Computed values

1. CoCuAl in P3m1: WC (remark: doubtful) net magnetic moment μ 0.28 μB/atom
2. HfPtSi4 (hafnium platinum silicide) in Amm2, at 4 GPa: WC average DOS within approximately ±0.2 eV of the Fermi level 0.474 states/eV per atom
3. ZrTi3O8 (zirconium titanium oxide) in Cm, +1.5% biaxial strain in the (010) plane: PBEsol E_strained − E_unstrained 4.235 meV per atom, mean biaxial stress (tension positive) 3.872 GPa
4. TiNbGe2 (titanium niobium germanide) in Pmm2, on the lattice of TiVGe2: PBE average DOS within approximately ±0.2 eV of the Fermi level 0.493 states/eV per atom, mean Fermi velocity ⟨vF⟩ 5.328 10⁵ m/s
5. SrCdPb2S6 in I-42m: PBEsol average DOS within approximately ±0.2 eV of the Fermi level 0.205 states/eV per atom
6. HgZnSTe in P3m1, +1.5% biaxial strain in the (0001) plane, other dimensions held: r²SCAN (remark: doubtful: the gap is so narrow that the bands may be crossed or inverted) theoretical electronic band gap 0.07 eV
7. CuSnO2, sheet, +2.25% biaxial strain in its plane: PBEsol (remark: without LO-TO splitting) top zone-centre optical mode 505 cm-1
8. H2TaNbO6 in R3: MACE-MPA-0 (machine-learned potential) cell volume per atom 9.3 Å³ per atom
9. intermetallic CuBi2 in I4/mmm: LDA average DOS within approximately ±0.2 eV of the Fermi level 0.540 states/eV per atom, mean Fermi velocity ⟨vF⟩ 8.639 10⁵ m/s
10. In2Ga2As3Sb in Pm, +2% biaxial strain in the (001) plane: PBEsol cell volume per atom 27.5 Å³ per atom
11. SnGeS4 in P-3m1: rVV10 mass density 4.019 g/cm³, average nearest-neighbor distance ⟨dNN⟩ 2.547 Å, length of lattice vector a 3.619 Å, lattice parameter c 11.64 Å, average S-site bond length (3 nearest neighbors) 2.547 Å
12. SnGeO4 in Cmmm, +3% uniaxial strain along [100]: rigid-ion Morse (force field) cell volume per atom 10.8 Å³ per atom